DFT results

| crystal | symmetry | system | functional | result |
|---|---|---|---|---|
| CoIrNb | No. 194 | at 4 GPa | DFT (r2SCAN) | dilatation ΔV/V -1.362 % |
| TaVC2 | No. 166 | on the lattice of HfTaC2 | PBEsol+DMFT | largest local d moment surviving at long times in the paramagnet 0.338 μ_B; maximum instantaneous local moment of a d shell 1.842 μ_B; quasiparticle mass renormalisation 1.308 |
| GaW4Ge | No. 123 | - | DFT (LDA) | electronic DOS in a window of about ±0.2 eV centered on the Fermi energy 0.796 states/eV per atom |
| YCuSrS3 | No. 63 | on the lattice of SrCuBiS3 | DFT (LDA) | calculated minimum direct band gap 1.440 eV |
| Cu3BiSe4 | I-42m | - | BEEF-vdW | average volume per atom 25 Å³ per atom |
| V3TiO6 | No. 146 | - | HISS | net magnetic moment μ 0.7 μB per atom |
| InF | No. 129 | - | vdW-DF-cx | maximum zone-centre vibrational frequency of the computational cell 235.7 cm^-1 |
| ordered Hf0.75Zr0.25C | No. 221 | - | HSE03 | calculated E_gap 0.0 eV |
| MoS3 | No. 130 | - | rev-vdW-DF2 | average volume per atom 24 Å³ per atom |
| MgPtPdSn | Pmmm | - | DFT (PBEsol) | Voigt-Reuss-Hill Poisson ratio ν_VRH 0.378; polycrystalline longitudinal sound velocity 4.120 km/s; polycrystalline shear wave velocity 1.826 km/s; Debye temperature from elastic constants 240.5 K |
| Al4GeO8 | No. 12 | - | DFT (r2SCAN) | hole eff. mass (directional harmonic avg.) 4.474 m_0; maximum zone-centre vibrational frequency of the computational cell 909.8 cm^-1 |
| half-Heusler SnNiTi | - | - | GW (G₀W₀@PBE) | calculated minimum direct band gap 1.672 eV |